DFT results

| Formula | Case | Method | Remark | Result |
|---|---|---|---|---|
| hydroxylated α-cristobalite SiO2(101) (4.9 OH/nm², single silanols) | etch step (*CH2)2(*O)SiF + HF(g) + NH3(g) → (*CH2)2SiF2 + *OH + NH3(g) (HF breaking the Si-O back bond, with NH3 as the proton's relay; CH2 in place of two of the site's O neighbours), in-plane cell area of 1.63 nm² | r2SCAN+rVV10 | not checked against measurements | co-adsorption energy of the two reactant molecules (negative if bound) -1.55 eV; ΔE (separated reactants → separated products) -0.01 eV; energy of reaction for the most favourable site examined, with reactants and products at infinite separation -0.18 eV; E(adsorbed products) − E(separated reactants) -0.60 eV |
| Si0.5Ge0.5(100)-(2×1), with one H on each dimer atom | etch step (*Ge)SiF3 + HF(g) + H2O(g) → *GeH + H2O(g) + SiF4(g) (HF breaking the last Si-Ge back bond, with H2O as the proton's relay; once the site has reacted with 2 HF), at a site where one Si atom starts bonded to F at 1.58, F at 1.59, F at 1.59, Ge at 2.37 Å, 1.22 nm² cell | rev-vdW-DF2//r2SCAN+rVV10 | not checked against measurements; one random arrangement of the alloy | co-adsorption energy of both molecules before reaction (negative if bound) -0.76 eV; ΔE_rxn (separated reactants → separated products) -1.20 eV; reaction energy to the adsorbed products, referenced to the separated reactants, excluding desorption -1.65 eV; total desorption energy of both gaseous products 0.44 eV |
| β-Si3N4(0001) with 6.0 Cl and 6.0 NH per nm² | etch step (*N)2(*NH)SiCl + HF(g) + HF(g) → (*N)(*NH)SiClF + *NH + HF(g) (HF breaking the Si-N back bond (to *N), with a second HF as the proton's relay), 1.50 nm² cell | HSE06-D3(BJ)//r2SCAN+rVV10 | not checked against measurements | co-adsorption energy of the two reactant molecules (negative if bound) -0.51 eV; ΔE (separated reactants → separated products) 0.43 eV; energy of reaction for the most favourable site examined, with reactants and products at infinite separation 0.14 eV; E(adsorbed products) − E(separated reactants) 0.22 eV |
| Ge(100)-(2×1) surface with one OH and one H per dimer (all OH on the same side of the dimer row) | etch step (*Ge)2(*GeH)Ge(OH) + H2O(g) + H2O(g) → (*Ge)2Ge(OH)2 + *GeH2 + H2O(g) (H2O breaking the Ge-Ge dimer bond, with a second H2O as the proton's relay), reacting Ge with initial Ge–O 1.80 Å and Ge–Ge 2.44, 2.45, 2.51 Å, 2.51 Å bond cleaved, 1.28 nm² supercell | rev-vdW-DF2//r2SCAN+rVV10 | not checked against measurements | co-adsorption energy of the two reactant molecules (negative if bound) -1.32 eV; ΔE (separated reactants → separated products) -0.08 eV; E(adsorbed products) − E(separated reactants) -0.62 eV; E_des of the gaseous product 0.54 eV |